NiCuSi (P63/mmc) by r2SCAN -> volume per atom 11 A^3/atom
Hf2MnAl3 (P6_3/mmc) by r2SCAN -> total magnetic moment per atom 0.0 Bohr magnetons per atom
Tl2CuCl2F2 (Cmce) by r2SCAN+U+rVV10 -> chlorine electric field gradient (Vzz) 9.69 ×10²¹ V/m², chlorine electric field gradient (EFG) asymmetry parameter 0.19, unsigned quadrupole coupling constant (QCC) of Cl 19.2 MHz, highest Cl NQR frequency 9.63 MHz, fluorine electric field gradient (Vzz) 9.97 ×10²¹ V/m², fluorine electric field gradient (EFG) asymmetry parameter 0.33
Ni2FeNbO6 (R3) by HSE06 -> largest absolute integrated magnetization in any Fe atomic sphere 3.96 Bohr magnetons, largest absolute integrated magnetization in any Ni atomic sphere 1.70 Bohr magnetons, largest absolute integrated magnetization in any O atomic sphere 0.13 Bohr magnetons
YAu2Zn4 (P4_2/mnm) by r2SCAN -> density of states at the Fermi level 0.32 per eV per atom
monoclinic Zn3(BO3)2 by r2SCAN -> splitting of the top two valence bands 0.05 eV
In3CrO6 (P2_1/c) by r2SCAN+U shifted to the HSE06 gap -> refractive index in the long-wavelength limit 2.12, ion-clamped dielectric constant 4.47, real refractive index (589 nm) 2.18, long-wavelength birefringence 0.040, refractive-index anisotropy at 589 nm 0.035, direct absorption onset at α = 1 μm⁻¹ 3.60 eV
Ba2PtBi5 (I4mm) by r2SCAN+rVV10 -> DOS at EF with SOC 0.46 per eV per atom